Calculated properties

| Compound | Case | Method | Change in the slab's outward dipole per simulation cell from the unreacted surface to the products before desorption [e Å] |
|---|---|---|---|
| adsorbate-free InAs(110) | etch step *InCl + HCl(g) → *InCl-Cl + H (on 1 As), where Cl is shared with In (HCl splitting its H-Cl bond; once the site has reacted with 1 HCl), simulation box with 1.57 nm² in-plane area | r2SCAN+rVV10 | -0.12 |